[r²SCAN] Ho3Er3MnBi2 [P-62m]: shear modulus = 34 GPa, Young's modulus = 86 GPa
[r²SCAN+rVV10] La2InTe [R-3m, rhombohedral]: shear modulus = 22 GPa, Young's modulus = 59 GPa
[r²SCAN+rVV10] Ag16Hg7TiSn8Se8S24 [Cm, monoclinic]: shear modulus = 11 GPa, Young's modulus = 32 GPa
[r²SCAN+rVV10] Eu7Er8TaTe16 [R-3m, rhombohedral]: shear modulus = 31 GPa, Young's modulus = 79 GPa
[r²SCAN] BaSeF [Cmce]: shear modulus = 20 GPa, Young's modulus = 52 GPa
[r²SCAN] HgZn15Si8O40 [P1, triclinic]: shear modulus = 30 GPa, Young's modulus = 81 GPa
[r²SCAN+rVV10] LiRhGe4 [I4/mcm, tetragonal]: shear modulus = 72 GPa, Young's modulus = 173 GPa
[r²SCAN] La2Cu(SeO3)4 [P21/c, monoclinic]: shear modulus = 22 GPa, Young's modulus = 58 GPa
[r²SCAN+rVV10] Sr2CuZn2 [C2/m, monoclinic]: shear modulus = 15 GPa, Young's modulus = 38 GPa
[r²SCAN] rock-salt niobium carbide [Fm-3m, cubic]: shear modulus = 215 GPa, Young's modulus = 524 GPa [lab value: shear modulus 167 GPa (average shear modulus), Young's modulus 580 GPa]
[r²SCAN] LiGe3P3 [Pbam, orthorhombic]: shear modulus = 24 GPa, Young's modulus = 60 GPa
[r²SCAN] TaMoO5 [C2/c]: shear modulus = 94 GPa, Young's modulus = 246 GPa